Calculated properties

r2SCAN on r2SCAN+rVV10 geometries gives a C atom (in C4H10Ga; bonded to 2 H, C and Ga; one of 2 alike) of reacted GaEt3 (split into C4H10Ga (on Ge) and C2H5 (on Si)) on bare Si$_{0.5}$Ge$_{0.5}$(100) slab with surface dimers buckled in a p(2 × 2) pattern (0.82 nm⁻² coverage) (remark: one random arrangement of the alloy; other products may be lower) an initial-state Bader charge of C (no core hole) of -0.34 e, a Bader atomic charge q(C) in the core-hole final state, hole charge counted of -1.18 e and a number of electrons gained by the adsorbate on core-hole formation from Bader analysis, which overestimates the charge transfer of 0.33.
r2SCAN on r2SCAN+rVV10 geometries predicts that a C atom (in C7H9Ru; bonded to 2 H and 2 C) of the adsorbed product of the step Ru(EtCp)2 → Ru(EtCp)* + EtCp* on clean Ir(111) surface (0.98 nm⁻² coverage) (remark: the product may have lower forms) has an initial-state Bader charge of C (no core hole) of 0.06 e, a Bader atomic charge q(C) in the core-hole final state, hole charge counted of -1.08 e and a number of electrons gained by the adsorbate on core-hole formation from Bader analysis, which overestimates the charge transfer of 0.69.
r2SCAN on r2SCAN+rVV10 geometries predicts that a C atom (in C6H18N3Zr; bonded to 3 H and N; one of 6 alike) of the adsorbed product of the step O-H* + Zr(NMe2)4 → O-Zr(NMe2)3* + HNMe2 on hydroxylated hexagonal La2O3(0001), with 10.0 OH per nm² (coverage 0.83 per nm²) (remark: one of several forms of this termination; the surface is metastable, as it has a lower form; the product may have lower forms; a little less sure, as it converged slowly) has a Bader atomic charge q(C) in the core-hole final state, hole charge counted of -0.77 e and a number of electrons gained by the adsorbate on core-hole formation from Bader analysis, which overestimates the charge transfer of 0.12.
r2SCAN on r2SCAN+rVV10 geometries predicts that a C atom (in C8H17N2Ni; bonded to H, N and 2 C; C-N 1.47 Å, C-C 1.52 to 1.53 Å) of the adsorbed product of the step O-H* + Ni(iPr-amd)2 → O-Ni(iPr-amd)* + HiPr-amd (iPr-amd = N,N'-diisopropylacetamidinato) on (101) surface of α-cristobalite SiO$_{2}$ with a single-silanol density of 4.9 nm⁻² (0.61 nm⁻² coverage) (remark: the product may have lower forms) has an initial-state Bader charge of C (no core hole) of 0.41 e, a Bader atomic charge q(C) in the core-hole final state, hole charge counted of -0.72 e and a number of electrons gained by the adsorbate on core-hole formation from Bader analysis, which overestimates the charge transfer of 0.11.
r2SCAN on r2SCAN+rVV10 geometries predicts that a C atom (in CH3; bonded to 3 H, and to Ta of the surface) of reacted CH3F (split into CH3 (on Ta) and F (on Ta)) on clean (100) facet of the cubic polymorph of TaN (distorted structure) (0.65 nm⁻² coverage) (remark: the thin slab distorts; the surface is metastable, as it has a lower form; other products may be lower) has an initial-state Bader charge of C (no core hole) of -0.46 e, a Bader atomic charge q(C) in the core-hole final state, hole charge counted of -1.22 e and a number of electrons gained by the adsorbate on core-hole formation from Bader analysis, which overestimates the charge transfer of 0.46.
r2SCAN on r2SCAN+rVV10 geometries gives a C atom (in C3NiO3; bonded to O and Ni; one of 2 alike) of the adsorbed product of the step Ni(CO)4 → Ni(CO)3* + CO on hydroxylated monoclinic HfO$_{2}$(-111) surface (2.3 terminal OH/nm², 2.3 bridging OH/nm²) (0.76 nm⁻² coverage) (remark: the product may have lower forms) an initial-state Bader charge of C (no core hole) of 0.97 e.
r2SCAN on r2SCAN+rVV10 geometries predicts that a surface C atom (bonded to 3 Si, and to C of the adsorbate; level with the adsorbate-free surface's top heavy atom) beside reacted InMe3 (split into CH3In (on C and Si), CH3 (on Si) and CH3 (on C)) on clean 4H-SiC(11-20) surface (0.93 nm⁻² coverage) (remark: other products may be lower) has an initial-state Bader charge of C (no core hole) of -1.99 e and a Bader atomic charge q(C) in the core-hole final state, hole charge counted of -1.97 e.
r2SCAN meta-GGA predicts that interstitial C diffusion in Ti$_{2}$AlN (P6$_{3}$/mmc) (relaxed minimum has C displacing N from its site, highest saddle of the (001) in-plane path, C with 3 Al and 2 Ti neighbours) has a Bader charge on C of -2.41 e and a Bader atomic volume of carbon of 17.1 Å3.
r2SCAN on r2SCAN+rVV10 geometries gives a C atom (bonded to 3 F and C; one of 2 alike) of intact adsorbed hexafluoroacetylacetone (enol) on clean InP(110) slab (0.68 nm⁻² coverage) (remark: less sure, as electrons probably drifted into a level that the hole pulls down) a Bader atomic charge q(C) in the core-hole final state, hole charge counted of 0.84 e and a number of electrons gained by the adsorbate on core-hole formation from Bader analysis, which overestimates the charge transfer of 0.24.
r2SCAN on r2SCAN+rVV10 geometries predicts that a C atom (in C2H5Al; bonded to 2 H, C and Al) of the adsorbed product of the step O-H* + O-AlEt2* → (O)2AlEt* + C2H6 (earlier: AlEt3 monomer binds at O-H and loses Et as C2H6) on amorphous Ta2O5 with 4.7 OH per nm² (coverage 0.79 per nm²) (remark: one small patch, and a learned potential made the glass; the surface is metastable, as it has a lower form; the product may have lower forms) has an initial-state Bader charge of C (no core hole) of -0.67 e, a Bader atomic charge q(C) in the core-hole final state, hole charge counted of -1.33 e and a number of electrons gained by the adsorbate on core-hole formation from Bader analysis, which overestimates the charge transfer of 0.13.
r2SCAN on r2SCAN+rVV10 geometries predicts that a C atom (bonded to H, 2 C and Ru; C-C 1.42 to 1.44 Å, C-Ru 2.20 Å; one of 4 alike) of intact adsorbed Ru(EtCp)2 on clean Ge(100)-p(2×2) with buckled dimers (0.78 nm⁻² coverage) (remark: partly dissociated, with a bond stretched by over 18%) has an initial-state Bader charge of C (no core hole) of -0.15 e, a Bader atomic charge q(C) in the core-hole final state, hole charge counted of -1.21 e, a number of electrons gained by the adsorbate on core-hole formation from Bader analysis, which overestimates the charge transfer of 0.49 and a full span of initial-state C 1s XPS shifts within the set of like atoms (highest − lowest) of 0.24 eV.
r2SCAN on r2SCAN+rVV10 geometries gives a C atom (in C9H21O3Ti; bonded to H, O and 2 C; C-O 1.41 Å, C-C 1.52 Å) of the adsorbed product of the step O-H* + Ti(OiPr)4 → O-Ti(OiPr)3* + iPrOH on hydroxylated β-Ga$_{2}$O$_{3}$(010) surface with 5.8 terminal and 5.8 bridging OH groups per nm² (0.73 nm⁻² coverage) (remark: the product may have lower forms) an initial-state Bader charge of C (no core hole) of 0.57 e, a Bader atomic charge q(C) in the core-hole final state, hole charge counted of -0.53 e and a number of electrons gained by the adsorbate on core-hole formation from Bader analysis, which overestimates the charge transfer of 0.16.
r2SCAN on r2SCAN+rVV10 geometries gives a C atom (in C4H9S; bonded to 3 H and C) of reacted BuSH (split into C4H9S (on Zr) and H (on O)) on clean (-111) face of ZrO$_{2}$ in the monoclinic phase (0.75 nm⁻² coverage) (remark: other products may be lower) an initial-state Bader charge of C (no core hole) of 0.04 e, a Bader atomic charge q(C) in the core-hole final state, hole charge counted of -1.09 e and a number of electrons gained by the adsorbate on core-hole formation from Bader analysis, which overestimates the charge transfer of 0.10.
r2SCAN on r2SCAN+rVV10 geometries predicts that a C atom (bonded to 2 H, C and Ru) of intact adsorbed RuCpEt(CO)2 on clean TiN(100) slab (0.86 nm⁻² coverage) has an initial-state Bader charge of C (no core hole) of -0.12 e, a Bader atomic charge q(C) in the core-hole final state, hole charge counted of -1.02 e and a number of electrons gained by the adsorbate on core-hole formation from Bader analysis, which overestimates the charge transfer of 0.65.
r2SCAN meta-GGA predicts that an added C atom (bonded to 1 Al at 2.01 Å, 2 Hf at 2.11 to 2.20 Å and 2 Ti at 2.19 to 2.59 Å; 1.5 Å outside the electrode's outer plane) at C on O's site (1.5 Å outside the electrode's outer plane) in a stack of monoclinic HfO2(001) between Ti3AlC(001) electrodes (remark: one small model of the interface; atoms move off their sites; the stack's own moments are left out) has a ground-state atoms-in-molecules (AIM) charge on C of -2.30 e.
r2SCAN on r2SCAN+rVV10 geometries gives a C atom (bonded to H, 2 C and La; one of 15 alike) of intact adsorbed LaCp3 on hydroxylated α-Al2O3(0001), with 15.3 bridging OH per nm² (coverage 0.73 per nm²) (remark: less sure, as electrons probably drifted into a level that the hole pulls down) a Bader atomic charge q(C) in the core-hole final state, hole charge counted of -1.27 e and a number of electrons gained by the adsorbate on core-hole formation from Bader analysis, which overestimates the charge transfer of 0.07.